formula & symmetry & functional & calculated bandgap [eV] \\
\hline
In4TeSeS2 & P3m1 & DFT-HSE06 & 0.96 \\
SrAl2SnO6 & R3 & PBE0@PBE & 4.45 \\